First-principles data

At the r2SCAN level, US2O9 in P-1, triclinic shows a maximum polar-mode LO frequency ωLO of 1407 cm^-1.
At the r2SCAN with spin–orbit coupling level, electrons in sodium trichloride in Pnma, orthorhombic shows a largest ratio of power factor to scattering time at 300 K of 15 ×10¹⁰ W/(m K² s), a largest ratio of power factor to scattering time at 600 K of 16 ×10¹⁰ W/(m K² s) and a largest ratio of power factor to scattering time at 900 K of 14 ×10¹⁰ W/(m K² s).